Calculated properties

Task: estimate the PBE+D3(BJ) result for a neutral S-on-Se antisite (site 1 of 3) in In2Ga2SSe3 in P3m1 (under -0.5% of biaxial strain in the (0001) plane, 32-atom cell, from the pure elements) (remark: doubtful).
Answer: defect formation energy -0.35 eV

Task: estimate the PET-OMAD-S (machine-learned potential) result for a neutral Hf vacancy in HfZr2CN2 in P3m1 (24-atom cell, from the pure elements).
Answer: defect formation energy 5.74 eV

Task: estimate the PET-OMat-S (machine-learned potential) result for a neutral interstitial H atom in Si$_{5}$C$_{2}$Ge$_{3}$ in R3m (30-atom supercell, elemental reference states).
Answer: defect formation energy 0.04 eV

Task: estimate the PET-OMAD-S (machine-learned potential) result for a neutral vacant Ru site in TaRu$_{3}$ in Pm$\bar{3}$m (Ru-rich limit, 32-atom supercell).
Answer: defect formation energy 2.37 eV